Calculated properties

fluorite-type Ga₂Pt; PBEsol; density of states within about 0.2 eV of the Fermi level 0.378 states/eV per atom; mean Fermi velocity 10.69 10⁵ m/s; shear modulus (Hill average) 23.66 GPa; Young's modulus (Hill average) 67.00 GPa; elastic constant C11 155.5 GPa; elastic constant C12 121.7 GPa
MoReS₄ [#187], at 4 GPa; LDA; density of states within about 0.2 eV of the Fermi level 0.483 states/eV per atom
B2 ruthenium monoaluminide [#221]; r2SCAN; density of states within about 0.2 eV of the Fermi level 0.757 states/eV per atom; mean Fermi velocity 5.814 10⁵ m/s; Drude plasma energy (mean over directions) 8.053 eV; resistivity times mean free path, ρλ (mean over directions) 5.519 10⁻¹⁶ Ω m²
ZrTiPb2 [Pmma]; LDA; density of states within about 0.2 eV of the Fermi level 0.529 states/eV per atom
Co₂Pd₄Si₃ [#38], spins alternating (010) planes; PBEsol; density of states within about 0.2 eV of the Fermi level 0.665 states/eV per atom; largest spin moment on one atom 0.000 μB; energy relative to the ferromagnetic start 6.46 meV per Co atom
CaCu₂Sb₂Sr [#164], +2% uniaxial strain along [0001]; WC (remark: doubtful); density of states within about 0.2 eV of the Fermi level 0.090 states/eV per atom
C₅Mo₂Si₂Ti [#160]; vdW-DF2; density of states within about 0.2 eV of the Fermi level 0.468 states/eV per atom
PbFe2SnO6 [Fm-3m]; PBE; density of states within about 0.2 eV of the Fermi level 0.386 states/eV per atom; spin polarisation near the Fermi level -2.70 %; largest spin moment on one atom 2.724 μB
Ir₂NiPtSi₄ [#6], -2.4% biaxial strain in the (100) plane, other dimensions held; PBE; density of states within about 0.2 eV of the Fermi level 0.242 states/eV per atom; mean in-plane stress, positive in tension -11.55 GPa
PtSeTe [P3m1], at 1 GPa; vdW-DF2 (remark: doubtful: it relaxed to a cell whose proportions differ from the given one's by over 8%); density of states within about 0.2 eV of the Fermi level 0.323 states/eV per atom; mean Fermi velocity 4.211 10⁵ m/s
Co₂GeNi₂Si [#156]; PBE; density of states within about 0.2 eV of the Fermi level 0.759 states/eV per atom; largest spin moment on one atom 0.000 μB
Cu6InBi [Pmm2], +1.5% biaxial strain in the (001) plane; PBE; density of states within about 0.2 eV of the Fermi level 0.300 states/eV per atom; energy relative to the unstrained cell 2.172 meV/atom; mean in-plane stress, positive in tension 1.563 GPa
CoAu2Cu [C2/m]; PBE; density of states within about 0.2 eV of the Fermi level 0.955 states/eV per atom; mean Fermi velocity 2.733 10⁵ m/s; spin polarisation near the Fermi level -70.92 %; largest spin moment on one atom 1.740 μB
Ge₂Si₄W₃ [#8], +2.25% biaxial strain in the (001) plane; PBEsol; density of states within about 0.2 eV of the Fermi level 0.173 states/eV per atom
HfN₂Zr [#123]; PBE; density of states within about 0.2 eV of the Fermi level 0.311 states/eV per atom; mean Fermi velocity 10.13 10⁵ m/s; shear modulus (Hill average) 157.0 GPa; Young's modulus (Hill average) 392.3 GPa; elastic constant C11 467.5 GPa; elastic constant C12 215.0 GPa
InIrMnNi [#216]; PBE; density of states within about 0.2 eV of the Fermi level 0.618 states/eV per atom; mean Fermi velocity 3.912 10⁵ m/s; spin polarisation near the Fermi level -25.37 %; largest spin moment on one atom 3.567 μB
Al₂NiRu [#123], +1.6% uniaxial strain along [001], other dimensions held; PBE; density of states within about 0.2 eV of the Fermi level 0.363 states/eV per atom; mean Fermi velocity 5.186 10⁵ m/s; energy relative to the unstrained cell 3.022 meV/atom; uniaxial stress, positive in tension 4.728 GPa
fcc metallic rhodium; MS2; density of states within about 0.2 eV of the Fermi level 1.137 states/eV per atom; mean Fermi velocity 6.564 10⁵ m/s
C₄Ta₃Ti [#156]; WC; density of states within about 0.2 eV of the Fermi level 0.498 states/eV per atom
Ti [Fm-3m]; SCAN; density of states within about 0.2 eV of the Fermi level 1.583 states/eV per atom; mean Fermi velocity 3.513 10⁵ m/s; shear modulus (Hill average) 42.58 GPa; Young's modulus (Hill average) 114.6 GPa; elastic constant C11 149.3 GPa; elastic constant C12 111.0 GPa; vs experiment: Ti (P63/mmc): Young's modulus 110 GPa (annealed); Ti (α, P63/mmc): shear modulus 42 GPa (300 K)
SSe₃VW, atomically thin sheet, on the lattice of WMoSSe3; RPBE+SOC; density of states within about 0.2 eV of the Fermi level 0.647 states/eV per atom
AgAs₂Sn₂ [#166]; PBEsol; density of states within about 0.2 eV of the Fermi level 0.352 states/eV per atom
Os₂Si₂Th [#139], +3% uniaxial strain along [001]; PBEsol; density of states within about 0.2 eV of the Fermi level 0.547 states/eV per atom; energy relative to the unstrained cell 9.581 meV/atom; uniaxial stress, positive in tension 5.659 GPa
CN₂Ta₂W [#38], -3% uniaxial strain along [010]; r²SCAN+rVV10; density of states within about 0.2 eV of the Fermi level 0.121 states/eV per atom; energy relative to the unstrained cell 15.81 meV/atom; uniaxial stress, positive in tension -14.81 GPa
Nb2CSb MAX phase [P63/mmc]; SCAN; density of states within about 0.2 eV of the Fermi level 0.520 states/eV per atom
NiCu [C2/m]; PW91; density of states within about 0.2 eV of the Fermi level 1.084 states/eV per atom; mean Fermi velocity 2.376 10⁵ m/s; spin polarisation near the Fermi level -42.41 %; largest spin moment on one atom 0.221 μB
GeTeSe4 [Cmmm], at 3 GPa; LDA (remark: doubtful: the cell's symmetry or starting geometry may have kept it from a lower structure); density of states within about 0.2 eV of the Fermi level 0.585 states/eV per atom
HfN₂W [#164], +1% biaxial strain in the (10-10) plane; PBE; density of states within about 0.2 eV of the Fermi level 0.210 states/eV per atom; mean Fermi velocity 4.150 10⁵ m/s
tantalum monocarbide (TaC) [#186]; revPBE (remark: doubtful); density of states within about 0.2 eV of the Fermi level 0.364 states/eV per atom
AgAsBrNi [#160], at 1.5 GPa; PBEsol; density of states within about 0.2 eV of the Fermi level 0.639 states/eV per atom; mean Fermi velocity 3.366 10⁵ m/s
AsVZn [#5]; LDA (VWN); density of states within about 0.2 eV of the Fermi level 0.805 states/eV per atom
Fe₃Mn₃Sn₂ [#99]; LAK; density of states within about 0.2 eV of the Fermi level 0.586 states/eV per atom; spin polarisation near the Fermi level -39.73 %; largest spin moment on one atom 3.917 μB